DFT results

DFT (PBE) run on orthorhombic ErNiGe2 in Immm finished: energy of formation = -0.69 eV per atom
r2SCAN meta-GGA run on OsB in P-6m2 finished: energy of formation = -0.26 eV per atom
DFT (PBE) run on Sr2B6O11 in P1 finished: energy of formation = -2.63 eV per atom
DFT (PBE) run on half-Heusler TiRhSn finished: energy of formation = -0.55 eV per atom
r2SCAN+U run on BaNi2(PO4)2 in R-3 finished: energy of formation = -2.45 eV per atom
r2SCAN+rVV10 run on monoclinic Tl2PdI4Cl2 in Pc finished: energy of formation = -0.60 eV per atom
r2SCAN+rVV10 run on orthorhombic AgPb2YSe4 in Cmmm finished: energy of formation = -1.00 eV per atom
DFT (PBE) run on trigonal Mg2Pt2Sn in P-3m1 finished: energy of formation = -0.65 eV per atom
r2SCAN+rVV10 run on half-Heusler YPdSb in F-43m finished: energy of formation = -1.24 eV per atom
DFT (PBE) run on Mg2Ir in I4/mmm finished: energy of formation = -0.30 eV per atom
r2SCAN meta-GGA run on triclinic Y4B3C4 in P-1, NSP calculation finished: energy of formation = -0.61 eV per atom
DFT (PBE) run on LiMn6Bi6 in P-62m finished: energy of formation = 0.19 eV per atom
r2SCAN meta-GGA run on orthorhombic Ca2Al2O5 in Pmc2_1 finished: energy of formation = -3.29 eV per atom [expt.: Ca2Al2O5 (phase not stated): formation enthalpy -704 kcal/mol (298 K)]
r2SCAN+rVV10 run on tetragonal Ra4CuO5 in I4/m finished: energy of formation = -2.04 eV per atom
r2SCAN meta-GGA run on hexagonal LiMo2N3 in P6_3/mmc finished: energy of formation = -0.76 eV per atom
r2SCAN meta-GGA run on orthorhombic ScFeP in Pnma finished: energy of formation = -1.07 eV per atom
r2SCAN+rVV10 run on hexagonal Ti3Ta3Se8 in P-6 finished: energy of formation = -1.07 eV per atom
r2SCAN meta-GGA run on tetragonal Sr5Au2O8 in I4/mmm finished: energy of formation = -2.20 eV per atom
r2SCAN meta-GGA run on hexagonal Na6MgSeS3 in P6_3mc finished: energy of formation = -1.34 eV per atom
DFT (PBE) run on W3BP2 in P-62m finished: energy of formation = -0.38 eV per atom
r2SCAN meta-GGA run on CaTa4C5 in R-3m finished: energy of formation = -0.53 eV per atom
r2SCAN+U run on monoclinic BeMnSiO4 in Pc finished: energy of formation = -2.79 eV per atom
r2SCAN+rVV10 run on rhombohedral SrBi2Te4 in R-3m finished: energy of formation = -0.74 eV per atom
r2SCAN meta-GGA run on orthorhombic KV2H7 in Amm2 finished: energy of formation = -0.25 eV per atom